Calculated properties

Within HSE06-D3//r2SCAN+rVV10, SiMeCl3 adsorbed on α-quartz SiO2(0001) with 9.7 geminal silanols per nm² (non-dissociative adsorption, θ = 0.70 nm⁻²) (remark: the same calculation in r2SCAN+rVV10 missed its lab check) is found to have a binding energy to the surface (negative if bound) of -0.41 eV.